Simulation summary

[rev-vdW-DF2//r2SCAN+rVV10] α-cristobalite SiO2(101) surface with a single-silanol density of 4.9 nm⁻², reaction Si-O-H* + HfCl4 → Si-O-HfCl3* + HCl (next cycle's ligand exchange; following O-H* + SiCl4 → O-SiCl3* + HCl and then O-SiCl3* + H2O → O-SiCl2(OH)* + HCl and then O-SiCl2(OH)* + H2O → O-SiCl(OH)2* + HCl and then O-SiCl(OH)2* + H2O → O-Si(OH)3* + HCl; the grafted Si is bonded to one O of the surface), 1.63 nm² surface cell (remark: r2SCAN+rVV10 missed its lab check on barriers): E_a from the adsorbed state = 0.80 eV, relative energy of the transition state (zero = separated reactants) = -0.42 eV, reverse barrier height with respect to the products in their adsorbed state = 0.28 eV, overall barrier height, largest energy difference between any state and a later, higher one, counting desorption = 0.80 eV